Computed values

We ran HSE06 hybrid DFT on a pair made of carbon incorporated on the oxygen sublattice and chlorine incorporated on the oxygen sublattice in baddeleyite (ZrO2) (charge -2, spin 1/2, on the O site with 4 Zr at a mean 2.21 Å and the O site with 3 Zr at a mean 2.09 Å, about C1 symmetry, nucleus: Zr with 7 O at 2.02 to 2.31 Å, 3.27 Å from the atom with the most spin) (remark: hardly checked against measurements for such a metal; much of the isotropic part may be the PAW potential's error; the isotropic part is numerically unsure by about 3 MHz; the orbital term is left out, and may be large; the isotropic part lacks core polarization) and found that its isotropic ⁹¹Zr hyperfine coupling a is 4.50 MHz.